| compound | space group | system | functional | theoretical energy gap [eV] |
|---|---|---|---|---|
| Bi4Sc5Se (001) | I4/mmm, no. 139 | 14.6 Å thick film | optPBE-vdW | 0.00 |